Calculated properties

Calculations on a (110)-oriented PbLa<sub>3</sub> surface in Pm-3m, No. 221 with GGA-PBE yield a work function of 2.78 eV. With r²SCAN+rVV10, we obtain for the (111) surface of Hg in Fm-3m a work function of 4.62 eV. Experimentally, Hg (solid, R-3m) has a work function of 4.49 eV (83 to 234 K, photoelectric threshold). With r²SCAN+rVV10, we obtain for a (110)-oriented PtGe<sub>2</sub> surface in Pnnm, No. 58 a work function of 4.49 eV. With r²SCAN+rVV10, we obtain for a (001)-oriented BiHf<sub>2</sub> surface in C2/m, No. 12 a work function of 3.88 eV.